* Sc₁₅Os₅C₁₉ (P1̄, #2): r²SCAN+rVV10 shear modulus 124 GPa, Young's modulus 309 GPa
* ordered FeGa₀.₂₅Al₀.₇₅ (Pmmm, #47): DFT (r2SCAN) shear modulus 80 GPa, Young's modulus 202 GPa